Calculated properties

bare (111)-oriented aluminum surface, Cl atom (bonded to Mo) of intact adsorbed MoCl5, coverage 0.91 per nm² / r2SCAN ΔSCF on r2SCAN+rVV10 geometries (remark: not checked against measurements; may be in another magnetic state; a charge-transfer final state, so the main line may lie higher) / Cl 2p3/2 binding energy shift relative to Cl bonded to H in gas-phase HCl (work function of the adsorbate-free surface added) -7.25 eV / electronic relaxation part of the work-function-corrected chlorine 2p3/2 XPS shift vs. Cl attached to H in HCl vapour (Φ of the adsorbate-free surface added) -5.56 eV
bare MgO(100), Cl atom (bonded to Mg of the surface) of the adsorbed product of the step TiCl4 → TiCl3* + Cl*, coverage 0.71 per nm² / r2SCAN ΔSCF on r2SCAN+rVV10 geometries (remark: not checked against measurements; the product may have lower forms) / Cl 2p3/2 BE shift (reference: Cl attached to Ti in TiCl4 vapor) -5.16 eV / Cl 2p3/2 BE shift, initial-state part (reference: Cl bonded to Ti in gas-phase TiCl4) -4.74 eV / final-state relaxation contribution to the Cl 2p3/2 chemical shift from chlorine bonded to titanium in the free TiCl4 molecule -0.42 eV
hydroxyl-terminated wurtzite ZnO(0001) with bridging OH at a surface density of 5.6 nm⁻², Cl atom (bonded to Si, and to Zn of the surface) of intact adsorbed SiH2Cl2, coverage 0.92 per nm² / HSE06 ΔSCF on r2SCAN+rVV10 geometries (remark: not checked against measurements; the slab has an unscreened polarization field; at best metastable, as a reacted form is lower; a bond of the surface opens) / Cl 2p3/2 BE shift (reference: Cl attached to Si in SiH2Cl2 vapor) -3.35 eV
bare (111)-oriented iridium surface, Cl atom (bonded to 3 Ir of the surface) of the adsorbed product of the step TaCl5 → TaCl4* + Cl*, coverage 0.98 per nm² / RPBE ΔSCF on r2SCAN+rVV10 geometries (remark: not checked against measurements; the product may have lower forms) / ΔEB(Cl 2p3/2) + Φ(adsorbate-free surface), relative to the average over 5 Cl bonded to Ta in gaseous TaCl5 -1.70 eV
Si-terminated bare CoSi2(111) surface (outermost trilayer Si-Co-Si), Cl atom (in Cl3Nb; bonded to Nb) of reacted NbCl5 (split into Cl3Nb (on Co and Si) and 2 × Cl (on Si)), coverage 0.91 per nm² / RPBE ΔSCF on r2SCAN+rVV10 geometries (remark: not checked against measurements; other products may be lower) / ΔEB(Cl 2p3/2) + Φ(adsorbate-free surface), relative to the average over 5 Cl bonded to Nb in gaseous NbCl5 -2.94 eV
p(2×2) asymmetric-dimer phase of clean Si0.5Ge0.5(100), Cl atom (bonded to Mo, and to Si of the surface) of intact adsorbed MoO2Cl2, coverage 0.82 per nm² / HSE06 ΔSCF on r2SCAN+rVV10 geometries (remark: not checked against measurements; one random arrangement of the alloy; at best metastable, as a reacted form is lower; less sure, as electrons probably drifted into a level that the hole pulls down) / Cl 2p3/2 BE shift (reference: Cl attached to Mo in MoO2Cl2 vapor) -2.04 eV
Si(100)-(2×1):F with F–Si–Si–F dimers, Cl atom (bonded to Al; Cl-Al 2.12 Å; one of 2 alike) of intact adsorbed AlCl3, coverage 0.85 per nm² / r2SCAN ΔSCF on r2SCAN+rVV10 geometries (remark: not checked against measurements; at best metastable, as a reacted form is lower) / Cl 2p3/2 BE shift (reference: Cl attached to Al in AlCl3 vapor) -1.48 eV / Cl 2p3/2 BE shift, initial-state part (reference: Cl bonded to Al in gas-phase AlCl3) 0.32 eV / final-state relaxation contribution to the Cl 2p3/2 chemical shift from chlorine bonded to aluminum in the free AlCl3 molecule -1.80 eV
adsorbate-free hexagonal La2O3(0001), Cl atom (bonded to Mo, and to La of the surface) of intact adsorbed MoO2Cl2, coverage 0.83 per nm² / PBEsol ΔSCF on r2SCAN+rVV10 geometries (remark: not checked against measurements; a little less sure, as it converged slowly) / Cl 2p3/2 BE shift (reference: Cl attached to Mo in MoO2Cl2 vapor) -3.35 eV
bare β-Si3N4(0001), Cl atom (in Cl4Si2; bonded to Si) of reacted Si2Cl6 (split into Cl4Si2 (on N and Si) and 2 × Cl (on Si)), coverage 0.67 per nm² / PBEsol ΔSCF on r2SCAN+rVV10 geometries (remark: not checked against measurements; the surface is metastable, as it has a lower form; other products may be lower) / Cl 2p3/2 BE shift (reference: Cl attached to Si in Si2Cl6 vapor) -0.80 eV
clean anatase-TiO2(101) slab, Cl atom (bonded to Cl, and to Ti of the surface) of intact adsorbed Cl2, coverage 0.86 per nm² / PBEsol ΔSCF on r2SCAN+rVV10 geometries (remark: not checked against measurements; less sure, as electrons probably drifted into a level that the hole pulls down) / Cl 2p3/2 core-level shift with respect to Cl bound to another Cl in gaseous Cl2 -1.23 eV
clean C54-TiSi2(001), Cl atom (bonded to Ti of the surface; Cl-surface Ti 2.31 Å; one of 2 alike) of reacted GeCl4 (split into Ge (on Si) and 4 × Cl (on Ti)), coverage 0.64 per nm² / RPBE ΔSCF on r2SCAN+rVV10 geometries (remark: not checked against measurements; the thin slab distorts; the surface is metastable, as it has a lower form; other products may be lower) / Cl 2p3/2 binding energy shift relative to Cl bonded to Ge in gas-phase GeCl4 (work function of the adsorbate-free surface added) -4.45 eV
(111) face of TiN with NH filling all positions of the missing next nitrogen layer, Cl atom (in Cl2Ti; bonded to Ti; accepting an H bond from N; one of 2 alike) of the adsorbed product of the step N-TiCl3* + H → N-TiCl2* + HCl (earlier: TiCl4 binds at N-H and loses Cl as HCl), coverage 1.08 per nm² / PBEsol ΔSCF on r2SCAN+rVV10 geometries (remark: not checked against measurements; an idealized termination; the product may have lower forms) / Cl 2p3/2 binding energy shift relative to Cl bonded to Ti in gas-phase TiCl4 (work function of the adsorbate-free surface added) -5.13 eV
bare (111)-oriented copper surface, Cl atom (bonded to Al; Cl-Al 2.18 Å) of intact adsorbed Al2Cl6, coverage 1.14 per nm² / r2SCAN ΔSCF on r2SCAN+rVV10 geometries (remark: not checked against measurements; partly dissociated, with a bond stretched by over 18%; at best metastable, as a reacted form is lower) / Cl 2p3/2 binding energy shift relative to Cl bonded to Al in gas-phase Al2Cl6 (work function of the adsorbate-free surface added) -2.87 eV / Cl 2p3/2 BE shift, initial-state part (adsorbate-free surface WF added, reference: Cl bonded to Al in gas-phase Al2Cl6) -0.24 eV / electronic relaxation part of the work-function-corrected chlorine 2p3/2 XPS shift vs. Cl attached to Al in Al2Cl6 vapour (Φ of the adsorbate-free surface added) -2.63 eV
bare amorphous HfO2, Cl atom (in Cl3Hf; bonded to Hf, and to Hf of the surface) of reacted HfCl4 (split into Cl3Hf (on Hf and O) and Cl (on Hf)), coverage 0.84 per nm² / r2SCAN ΔSCF on r2SCAN+rVV10 geometries (remark: not checked against measurements; one small patch, and a learned potential made the glass; other products may be lower) / Cl 2p3/2 BE shift (reference: Cl attached to Hf in HfCl4 vapor) -1.11 eV / Cl 2p3/2 BE shift, initial-state part (reference: Cl bonded to Hf in gas-phase HfCl4) 0.09 eV / final-state relaxation contribution to the Cl 2p3/2 chemical shift from chlorine bonded to hafnium in the free HfCl4 molecule -1.20 eV
hydroxylated β-Ga2O3(010) (5.8 terminal OH/nm², 5.8 bridging OH/nm²), Cl atom (in Cl5Si2; bonded to Si; accepting an H bond from O) of the adsorbed product of the step O-H* + Si2Cl6 → O-Si(SiCl3)Cl2* + HCl (SiCl3 = trichlorosilyl), coverage 0.73 per nm² / r2SCAN ΔSCF on r2SCAN+rVV10 geometries (remark: not checked against measurements; the product may have lower forms) / Cl 2p3/2 BE shift (reference: Cl attached to Si in Si2Cl6 vapor) -3.11 eV / Cl 2p3/2 BE shift, initial-state part (reference: Cl bonded to Si in gas-phase Si2Cl6) -1.85 eV / final-state relaxation contribution to the Cl 2p3/2 chemical shift from chlorine bonded to silicon in the free Si2Cl6 molecule -1.26 eV